{"compound": "bare GaSb(110)", "system": "etch step (*Cl)(*SbCl)GaCl2 → the surface without it + GaCl3(g) (GaCl3 leaving; once the site has reacted with 3 Cl2), 1.58 nm² cell", "method": "RPBE//r2SCAN+rVV10", "remark": "not checked against measurements; it's only for a move to another site; other bonds change too", "energy change of the surface reaction up to the adsorbed products, without desorption [eV]": -1.12}
{"compound": "•Ga≡As3 defect near the Al2O3/In0.5Ga0.5As(110) interface", "system": "1.2 Å into the In0.5Ga0.5As from interface 1, the upper (110) face of In0.5Ga0.5As against Al2O3, total charge -1, reaction: Ga-H + H in a bond of the channel → bare Ga + H2", "method": "HSE06 + transition-state theory with a kT/h prefactor", "remark": "one path at one site in one model; the bonds that change differ from those named; not checked against measurements", "log10(k_forward [s⁻¹]), ZPE included, at 125 °C": 2.3, "log10(k_forward [s⁻¹]), ZPE included, at 400 °C": 6.9}
{"compound": "aqueous cleavage of the Ge-O bond of GeH(GeH3)2-OH (a cluster model of germanium) by OH⁻", "system": "3 additional explicit H₂O, etchant at 1 mol L⁻¹, associative reaction path", "method": "ωB97M-V/SMD//B3LYP-D4", "remark": "this method missed its lab check", "ΔG of the reactant complex vs. separated reactants (25 °C) [kJ/mol]": 16.0, "free energy of TS1 (Ge–O formation with H transfer) relative to the isolated reactants at 25 °C [kJ/mol]": 36.5, "ΔG(INT) vs. separated reactants (adduct, 25 °C) [kJ/mol]": 32.8, "G_rel of transition state 2 (H transfer and Ge–O bond rupture, 25 °C, zero at the isolated reactants) [kJ/mol]": 36.5, "ΔG of the product complex vs. separated reactants (25 °C) [kJ/mol]": 17.5}
{"compound": "the reaction HCOOH* → CHOH* + O* on Ru(0001) precovered with 1.9 (Cp) per nm²", "system": "1.59 nm² cell", "method": "optB88-vdW//rev-vdW-DF2", "remark": "the same calculation in rev-vdW-DF2 missed its lab check on clean surfaces' barriers", "energy barrier for the surface reaction from the adsorbed initial state [eV]": 0.73}
{"compound": "bare monoclinic ZrO2(001)", "system": "etch step *OH + *OH → *O + H2O(g) (H2O forming from OH and a neighbouring OH; once the site has reacted with 2 HF), 1.07 nm² cell", "method": "HSE06-D3(BJ)//r2SCAN+rVV10", "remark": "not checked against measurements; the initial surface may have a lower form; the surface is metastable, as it has a lower form", "energy change on reaction to the separated products [eV]": 2.37, "reaction energy to the pre-desorption adsorbed state [eV]": 0.99}
{"compound": "hydroxylated m-HfO2(-111) with 2.3 terminal and 2.3 bridging OH groups per nm²", "system": "those unreacted O-H bonds that were held in place (4 per cell) around the step O-MoF5* + H2O → O-MoF4(OH)* + HF (earlier: MoF6 binds at O-H and loses F as HF), 1.3 nm² supercell", "method": "finite-field PBEsol", "remark": "not checked against measurements; other bonds also changed, which the equation doesn't show; the product may have lower forms; each bond is taken as a local mode", "summed IR stretch intensity (after the step, E ⊥ surface) [km/mol]": 48}
{"compound": "phosphosilicate glass (PSG) with P:Si = 1:8 (Si32P4O74 model)", "system": "reaction Si-O + CH3OH → Si-OCH3 + H-O of one molecule with one Si-O bond, at one 1.63 Å bond picked for a low transition state, with the attacked Si bonded to 4 O, and the leaving O to 1 P and 1 Si at an angle of 155° to the bond, at the transition state", "method": "r2SCAN+rVV10", "remark": "the glass is a bond-switching model", "distance between the attacked Si and the leaving O [Å]": 2.53, "separation between the Si under attack and the incoming molecule's O [Å]": 1.74, "O(molecule)–H(transferred) distance [Å]": 1.01, "r(leaving O···transferred H) [Å]": 1.69}
{"compound": "4H-silicon carbide", "system": "vanadium-for-silicon substitution next to a hydrogen interstitial, 4H polytype, charge -1, spin 1/2, on the hexagonal site of Si, about Cs symmetry, nucleus: C with 3 Si at 1.85 Å and 1 V at 2.07 Å, 2.07 Å from the atom with the most spin", "method": "PBEsol on HSE06 geometries", "remark": "a mean over unlike nuclei or directions", "isotropic ¹³C hyperfine coupling constant [MHz]": -11.3, "b(¹³C) (where A∥ = a + 2b) [MHz]": -1.48, "∫(ρ↑ − ρ↓) dV over the atom's Voronoi cell [electrons]": 0.013}
{"compound": "non-crystalline Ga2O3", "system": "O atom (bonded to 3 Ga; 1.54 Å from the defect) at interstitial H (charge +1; as a hydroxyl; nearest metals Ga at 2.3 Å, Ga at 2.4 Å, Ga at 2.4 Å, Ga at 2.5 Å and Ga at 2.9 Å)", "method": "r2SCAN meta-GGA", "remark": "such values missed their lab check; a learned potential made the glass", "C_Q(¹⁷O) [MHz]": 3.31, "asymmetry ηQ of the quadrupole coupling tensor": 0.81}
{"compound": "tantalum-doped cubic SrTiO3 (space group Pm-3m), 6.25% Ti-site substitution, 1.0×10²¹ cm⁻³", "system": "periodic dopants in the neutral charge state, lattice vectors of the r2SCAN-relaxed undoped host, spin-orbit effects omitted", "method": "HSE06 on r2SCAN geometries", "remark": "not checked against measurements", "calculated band gap of the pristine host [eV]": 3.306}
{"compound": "clean Pt(111) single-crystal surface", "system": "ordered monolayer of the thiol C7H8S (R-SH → RS* + ½ H2, R = benzyl)", "method": "optB88-vdW on rev-vdW-DF2 geometries", "remark": "this kind of calculation missed its lab check", "packing density with the lowest energy per molecule among 3.75, 4.28 and 5 [molecules/nm²]": 3.75}
{"compound": "uncovered (110) face of tantalum", "system": "Cl atom (bonded to 4 Ta of the surface) of reacted MoCl5 (split into Mo (on Ta) and 5 × Cl (on Ta)), surface coverage 0.81 nm⁻²", "method": "r2SCAN on r2SCAN+rVV10 geometries", "remark": "other products may be lower", "Bader effective charge of chlorine in the ground state [e]": -0.72, "atoms-in-molecules (AIM) charge on Cl with the core vacancy present and its charge counted [e]": -0.17, "screening electrons gained by the adsorbate with the core hole (Bader count, which overstates charge transfer)": 0.55}
{"compound": "cubic copper (Cu)", "space_group": "Fm-3m, no. 225", "system": "Ni_Cu + H_i defect complex, 1.64 Å pair in a 108-site cell, 4 host atoms common to both first shells, H–Cu coordination number 5", "method": "RPBE on rescaled r2SCAN geometries", "remark": "not checked against measurements", "E_bind (> 0 attractive, < 0 repulsive) [eV]": 0.186}
{"compound": "hydrolysis of the Ge-H bond of Ge(GeH3)3-H (a cluster model of germanium) by water assisted by H3PO4 in aqueous solution", "system": "reactants plus 3 explicit H2O, etchant conc. 1 M, direct non-adduct route", "method": "ωB97M-V/SMD//B3LYP-D4", "remark": "this method missed its lab check; ωB97M-V's barriers for Ge and SiGe are far above those from measured etch rates", "ΔG‡ component at 25 °C from the electronic energy in vacuum [kJ/mol]": 107.3, "implicit-solvent correction to the activation free energy at 25 °C [kJ/mol]": -6.2, "zero-point correction to the Gibbs free energy barrier at 25 °C [kJ/mol]": -2.1, "thermal enthalpy term ΔH‡_therm of the Gibbs energy of activation at 25 °C [kJ/mol]": 0.8, "−TΔ‡S (25 °C) [kJ/mol]": 57.0}
{"compound": "the reaction cyclo[C(CH3)CH2CH2CH2CH]* → cyclo[C(CH3)CH2CH2CHCH]* + H* on Ir(100)", "method": "RPBE//rev-vdW-DF2", "remark": "not checked against measurements", "ΔE_rxn (species adsorbed separately) [eV]": -0.32}
{"compound": "reaction Co(EtCp)2* → Co(EtCp)* + (EtCp)* on Si-terminated CoSi2(111) precovered with 8.1 H per nm²", "system": "1.49 nm² surface supercell", "method": "r2SCAN+rVV10//rev-vdW-DF2", "remark": "the same calculation in rev-vdW-DF2 missed its lab check on clean surfaces' barriers; the layer has a lower arrangement that the search missed; any barrier to entering the layer is left out; the saddle is mainly another motion than the bond's breaking", "transition-state energy referenced to the vapour-phase reactant [eV]": -0.07}
{"compound": "Si at the Σ5 (001) twist grain boundary in fcc Al", "system": "substituting for Al, 1.25 solute atoms per nm²", "method": "r2SCAN + Landauer transport", "remark": "this method missed its lab check on pure metals' clean boundaries; the solute changed the boundary's structure; may not be converged", "change in specific resistance relative to the clean grain boundary [fΩ m²]": 0.011, "AR [fΩ m²]": 0.293, "1 − T̄ (T̄ = mean electron transmission probability) [%]": 30.0, "specific Landauer conductance (per unit area) [×10¹⁵ S/m²]": 1.025}
{"compound": "α-Al2O3", "space_group": "R-3c", "system": "interstitial Rh, charge +1, spin 1, about S6 symmetry, nucleus: Rh with 6 O at 2.15 Å and 2 Al at 2.24 Å, part of the defect and with the most spin", "method": "r2SCAN on HSE06 geometries", "remark": "transition-metal guests' couplings missed their lab check; the orbital term is left out, and may be large", "isotropic hyperfine constant a_iso of rhodium-103 [MHz]": 82.1, "anisotropic ¹⁰³Rh hyperfine constant b (A∥ = a + 2b) [MHz]": 2.68}
{"compound": "the reaction Hf(N(CH3)2)3* → Hf(N(CH3)2)2* + N(CH3)2* on Si-terminated HfSi(210) (axes b < c < a)", "method": "rev-vdW-DF2", "remark": "this method missed its lab check; the saddle has no imaginary mode on a rigid slab", "energy barrier for the surface reaction from the adsorbed initial state [eV]": 1.38}
{"compound": "vacancy-compensated Mg-doped HfO2 in the antipolar Pbca structure, 6.25% Mg on cation sites, 3.12% V_O on O sites", "system": "epitaxially strained to the (111) plane of the polar phase at -2% biaxial strain, in its own lowest-energy orientation, single Hf30Mg2O62 SQS", "method": "r2SCAN meta-GGA", "remark": "not checked against measurements", "pseudocubic lattice parameter, shortest axis [Å]": 4.988, "intermediate pseudocubic lattice parameter [Å]": 5.054, "largest of the three pseudocubic cell lengths [Å]": 5.169}
{"compound": "cubic platinum dialuminide (PtAl2)", "space_group": "Fm-3m, no. 225", "system": "fluorite phase, relaxed tensile test along [111], constant confining pressure of 8 GPa, σ and ε referenced to the hydrostatically compressed crystal", "method": "r2SCAN meta-GGA", "remark": "not checked against measurements; approximate; only a few wavevectors were tested", "elastic-instability-limited theoretical strength (true stress) [GPa]": 11.0, "tensile engineering strain at first instability [%]": 9.5}
{"compound": "Al(C2H5)3 adsorbed on Al-terminated Al3Ta(110) precovered with 7.2 Cl per nm²", "system": "1.4 nm² surface supercell", "method": "rev-vdW-DF2", "remark": "this method missed its lab check on clean surfaces; the surface itself rearranges; the layer rearranges into a lower form than its reference; may include a further rebuilding of the surface", "adsorption energy, with more negative values meaning stronger binding [eV]": -0.82}
{"compound": "MgF2(110) slab", "system": "reaction Mg(OH)* + F* → Mg vacancy + MgF(OH)(g) at a top Mg atom (originally bonded to 5 F), surface unit cell of 1.58 nm²", "method": "rev-vdW-DF2//r2SCAN+rVV10", "remark": "not checked against measurements", "energy to desorb the etch product [eV]": 5.54}
{"compound": "InAlP2", "space_group": "P-4m2", "system": "W on In's site, in the growth that favours it most, with chemical potentials relative to the elements of -0.09 eV for W and 0 eV for In", "method": "r2SCAN with HSE06 band edges", "remark": "not checked against measurements", "E_f(q = +2, EF = E_VBM) [eV]": 1.49, "E_f(q = +1, EF = E_VBM) [eV]": 1.69, "E_f(q = 0, EF = E_VBM) [eV]": 3.10, "E_f(q = -1, EF = E_VBM) [eV]": 4.98, "E_f(q = -2, EF = E_VBM) [eV]": 7.60, "formation energy (EF = Eg/2) [eV]": 2.83}